[WC] Ag1 Au1 La2 Mg4 in Amm2, Amm2-type order, 44% pairs of dissimilar atoms: density of states N(E) averaged over approximately EF ± 0.4 eV = 0.652 states/eV per atom
[r2SCAN+rVV10] Cu3 Ni1 Ru2 W2 in Pmmm: density of states N(E) averaged over approximately EF ± 0.4 eV = 0.716 states/eV per atom